First-principles data

Formula & Symmetry & Case & Theory & Result \\
\hline
Na3La4AgTe8 & R3m & - & HSE06 & calculated band gap 1.83 eV \\
ZrBaSeS₂ & P4/mbm & - & r²SCAN & electronic permittivity by r2SCAN 9.01 \\
Ti3N & P6322 & (11-22) surface & r²SCAN & surface energy 2.49 J/m2 \\
radium nickel carbide (RaNiC₂) & P4/nmm & - & r2SCAN+rVV10 & net magnetic moment 0.00 μB/atom \\